Computed values

| crystal | case | method | remark | result |
|---|---|---|---|---|
| Al-substituted rutile TiO2 with interstitial lithium (8-f.u. supercell, 1 Al_Ti, 1 Li_i) | lowest-energy configuration found, relaxed to zero stress, space group P1, ideal rutile axes with a ≤ b, single domain at 0 K and constant strain | DFT-LDA | the same calculation in r2SCAN+rVV10 missed its lab check; the cell is polar, so this may be a frozen ferroelectric's response; undoped rutile TiO2 comes out much too soft | mean static permittivity 85.1; static permittivity along a 64.1; static permittivity along b 84.5; static permittivity along c 107 |
| the aqueous cleavage of the Ge-Si bond of GeH(SiH3)F-SiH3 (a cluster model of SiGe) by OH⁻ | 3 further explicit waters, etchant at 1 mol/L, associative path | ωB97M-V/C-PCM//B3LYP-D4 | this method missed its lab check | Gibbs energy of the reactant complex relative to the separated reactants (25 °C) 41.1 kJ/mol; Gibbs energy of the first intermediate relative to the separated reactants (adduct, 25 °C) -15.5 kJ/mol; Gibbs energy of the second intermediate relative to the separated reactants (with the bond broken and a new group on the center, 25 °C) 77.4 kJ/mol; Gibbs energy of the third transition state relative to the separated reactants (H transfer, 25 °C) 84.2 kJ/mol; Gibbs energy of the product complex relative to the separated reactants (25 °C) -31.3 kJ/mol |
| gas-phase reaction TaCl5 + HF → TaFCl4 + HCl | - | r2SCAN-D4//PBE0-D3(BJ) | - | reaction enthalpy at 298 K -36.2 kJ/mol |
| CBr2I⁺ + I dissociation channel of the isolated, rearranged CBr2I2⁺ ion | - | ωB97M-V//ωB97X-D3(BJ) | not checked against measurements | dissociation energy at 0 K 0.12 eV |
| clean TiO2 anatase (101) | ordered monolayer of the thiol C4H10S (R-SH → RS* + H*, R = butyl, H* on a surface anion), 2-molecule cell, 3.45 molecules/nm² | optB88-vdW on rev-vdW-DF2 geometries | this kind of calculation missed its lab check; such changes were mostly too negative; protons moved, so the layer isn't quite the equation's product | change in work function on coating (the step in the vacuum level, with no band bending) -1.17 eV |
| gas-phase dissociative ionization e⁻ + Sc(vinyl)Cl2 → Sc(vinyl)Cl⁺ + Cl + 2 e⁻ | - | ωB97M-V//ωB97X-D3(BJ) | not checked against measurements | thermochemical threshold energy at 0 K 11.58 eV |
| Na/1H-MoSe2 free-standing monolayer with one Se2 double vacancy, both Se atoms of a column removed (one Na atom) | - | RPBE on r2SCAN+rVV10 geometries | not checked against measurements | barrier to pass through the sheet from where it lands 4.47 eV |
| bare Ru(0001) versus methylated amorphous SiO2 (a model of SiOCH), with 2.8 Si-CH3 and 1.4 OH per nm² | initial uptake of tricarbonyl(2,3-dimethylbutadiene)ruthenium after the inhibitor (dimethylamino)trimethylsilane (100 Pa; a full layer wherever it stays), precursor at 10 Pa | transition-state theory on r2SCAN+rVV10 (no better than guessing on published processes) | this method missed its lab check on sticking probabilities; first steps on ideal surfaces, not a film's selectivity; one patch of a glass that a learned potential made; the limits are for a further step that takes 1 s or no time; the slab may have a lower form; this approach missed its lab check on selectivity; uptake on Ru(0001) is rough; uptake on SiOCH is rough | lower limit of log10 of the uptake rate on Ru(0001) over that on SiOCH (250 °C) 5.9; lower limit of log10 of the uptake rate on Ru(0001) over that on SiOCH (350 °C) 4.8; upper limit of log10 of the uptake rate on Ru(0001) over that on SiOCH (250 °C) 8.8; upper limit of log10 of the uptake rate on Ru(0001) over that on SiOCH (350 °C) 9.4 |
| neutral Ni atom interacting with a neutral I atom in vacuum | lowest-energy state found, ratio of the interatomic potential to the unscreened nuclear repulsion | scalar-relativistic r2SCAN | not checked against measurements | screening function (1.3 Å apart) 0.00228; screening function (1.4 Å apart) 0.00150; screening function (1.5 Å apart) 0.000945; screening function (1.6 Å apart) 0.000547; screening function (1.8 Å apart) 5.86e-05; screening function (2 Å apart) -0.000185 |
| amorphous SiO2 with 4.1 OH per nm² | reaction [C3H8Si]H* + RuO4 → [C3H8Si]ORuO2(OH)* at a full inhibitor layer of (dimethylamino)trimethylsilane (bound by SiMe3(NMe2) + H* → SiC3H9* + C2H7N; 2.8 per nm²), 1.45 nm² cell, gas at 10 Pa | transition-state theory on r2SCAN+rVV10 | not checked against measurements; an unconfirmed saddle; one patch of a glass that a learned potential made; the product can fall back, so it assumes a further step that takes 1 s; the slab has a lower form; with estimated vibrations | log10 of the net rate per site in s⁻¹, ignoring competing reactions (150 °C) -9.1; log10 of the net rate per site in s⁻¹, ignoring competing reactions (250 °C) -7.3; log10 of the net rate per site in s⁻¹, ignoring competing reactions (350 °C) -6.6 |
| Ge (Fd-3m) with Al on 3.12% of the Ge sites (1.4×10²¹ cm⁻³) | periodic array of neutral dopants, at the undoped r2SCAN lattice, no spin-orbit coupling, conduction band edge taken at L | r2SCAN meta-GGA | not checked against measurements | band velocity relative to the undoped band's (corrected for the array's band folding, at the Fermi surface) 0.99; spectral weight kept by the unfolded band (at the Fermi surface) 91 %; share of the band on Al (at the Fermi surface) 3.2 %; share of the band on the replaced atom before doping (at the Fermi surface) 3.1 % |
| stack of MoS2, MoS2 and WS2 (bottom to top) in AbA CaC BcB stacking | stacking written from the bottom layer up, anion sites capitalized, lattice mismatch fully accommodated by strain | DFT-LDA | not checked against measurements | spacing between the facing atomic planes of layers 1 and 2 (from the bottom) 2.890 Å; spacing between the facing atomic planes of layers 2 and 3 (from the bottom) 2.913 Å |